Q: What does rev-vdW-DF2//r2SCAN+rVV10 give for the reaction Ru(acac)3* → Ru(acac)3(g) at the added Ru atom (originally bonded to 3 Ru) on Ru(0001) with an adatom (1.57 nm² cell) (remark: not checked against measurements; crowded by its periodic images; its electronic state is in doubt)?
A: The desorption energy (E_des) of the etch product is 3.62 eV.

Q: What does r2SCAN+rVV10 give for the reaction Cu(py)* + I* → Cu vacancy + CuI(py)(g) (py = pyridine) at a top Cu atom (originally bonded to 3 I) on CuI(110) (1.52 nm² cell) (remark: not checked against measurements; includes a rearrangement of the surface; the vacancy's form may be peculiar to r2SCAN+rVV10)?
A: The desorption energy (E_des) of the etch product is 2.67 eV.

Q: What does RPBE//r2SCAN+rVV10 give for the reaction Zr(acac)* + 3 F* → Zr vacancy + ZrF3(acac)(g) at a top Zr atom (originally bonded to 6 F) on (100) surface of β-ZrF4 (1.54 nm² slab cell) (remark: not checked against measurements)?
A: The desorption energy (E_des) of the etch product is 0.73 eV.

Q: What does rev-vdW-DF2//r2SCAN+rVV10 give for the reaction AlBr2* + F* → Al vacancy + AlFBr2(g) at a top Al atom (originally bonded to 3 F and 3 O) on surface-fluorinated α-Al2O3(0001), 10.2 F nm⁻² (surface: rebuilt, cell area: 1.37 nm²) (remark: not checked against measurements; the starting site has a lower form; the surface has many rebuilt forms, and lower ones may exist)?
A: The desorption energy (E_des) of the etch product is 3.93 eV.

Task: estimate the HSE06-D3(BJ)//r2SCAN+rVV10 result for the reaction Co(py)2* + 2 Cl* → CoCl2(py)2(g) (py = pyridine) at the added Co atom (originally bonded to 4 Cl) on CoCl2(10-14) with one added CoCl2 unit (1.49 nm² cell) (remark: not checked against measurements).
Answer: desorption energy (E_des) of the etch product 1.66 eV

Task: estimate the HSE06-D3(BJ)//r2SCAN+rVV10 result for the reaction HfI* + 3 Cl* → Hf vacancy + HfCl3I(g) at a top Hf atom (originally bonded to 4 O and 3 Cl) on chlorinated monoclinic HfO2(-111), with 9.2 Cl per nm² (1.31 nm² cell) (remark: not checked against measurements; includes the strain of a crowded layer; may include a rearrangement of the surface).
Answer: desorption energy (E_des) of the etch product 1.85 eV

Q: What does RPBE//r2SCAN+rVV10 give for the reaction Zn(dmae)2* → Zn vacancy + Zn(dmae)2(g) (dmae = 2-dimethylaminoethoxide) at a top Zn atom (originally bonded to 4 F and 1 O) on fluorinated wurtzite ZnO(10-10), with 11.9 F per nm² (1.34 nm² cell) (remark: not checked against measurements; the surface is metastable, as it has a lower form)?
A: The desorption energy (E_des) of the etch product is 1.11 eV.

Task: estimate the rev-vdW-DF2//r2SCAN+rVV10 result for the reaction RhCl2(PMe3)* → RhCl2(PMe3)(g) at the added Rh atom (originally bonded to 3 Rh) on Rh(111) with an adatom (1.55 nm² cell) (remark: not checked against measurements; a state may be metastable; its electronic state is in doubt; r2SCAN+rVV10's magnetism here may be an artefact).
Answer: desorption energy (E_des) of the etch product 3.68 eV